{"compound": "Mo2SSe3", "system": "sheet", "method": "r²SCAN", "remark": "doubtful", "ionization potential [eV]": 5.9}
{"compound": "tin oxide (SnO₂)", "system": "sheet", "method": "PBEsol", "ionization potential [eV]": 8.4}
{"compound": "GeBiSbTe₄", "system": "sheet, -0.5% biaxial strain in its plane", "method": "HSE06@PBE", "remark": "doubtful", "ionization potential [eV]": 5.2}
{"compound": "Sb₆STe₈", "system": "sheet", "method": "AM05", "ionization potential [eV]": 4.9}